Calculated properties

[HSEsol] CuHf2Ge(110) surface in P2_1/m, 9.0 Å thin film: calculated band gap = 0.00 eV
[HSE06] Mg2STe(11-20) surface in R3m, 6.4 Å thin film: calculated band gap = 3.25 eV
[rVV10] Nb2NiS4TeSe in P-1: calculated band gap = 0.00 eV
[HSE06] HgCd2SnS4 in I-4: calculated band gap = 1.57 eV